amorphous In2O3, O atom (bonded to 4 In; 2.84 Å from the defect) at interstitial H (charge -1; as H on metal; nearest metals In at 1.8 Å, In at 2.0 Å, In at 2.2 Å, In at 3.0 Å and In at 3.4 Å)
functional: r2SCAN
remark: such values missed their lab check; a learned potential made the glass; usually not the lowest form at this charge; includes a lasting rearrangement of the glass
¹⁷O quadrupole coupling C_Q (eQV_zz/h): 3.08 MHz
EFG tensor asymmetry: 0.69

low-density amorphous structure of InGaZnO₄ at 5.24 grams per cubic centimetre, O atom (bonded to 1 In and 2 Ga; 3.61 Å from the defect) at an O vacancy holding one H (charge +1; as H on metal; the missing O was bonded to 2 In and 1 Zn; nearest metals In at 2.0 Å, In at 2.1 Å, Zn at 2.2 Å, Zn at 3.1 Å and Ga at 3.2 Å)
functional: HSE06 on r2SCAN geometries
remark: such values missed their lab check; a learned potential made the glass
¹⁷O quadrupole coupling C_Q (eQV_zz/h): 3.85 MHz